{"compound": "KAs4N3O6", "space_group": "P6/mmm", "method": "r2SCAN+rVV10", "E_form [eV per atom]": -1.06}
{"compound": "Sn2AgAu8", "space_group": "C2/m, #12", "method": "DFT (r2SCAN)", "remark": "doubtful: it includes the strain energy of another functional's geometry", "E_form [eV per atom]": 0.00}
{"compound": "C10H10Cl4N2Pt", "space_group": "C2/m, #12", "method": "rVV10", "E_form [eV per atom]": -0.28}
{"compound": "Ta2SrBa3O9", "space_group": "P-3m1, #164", "method": "DFT (r2SCAN)", "E_form [eV per atom]": -3.31}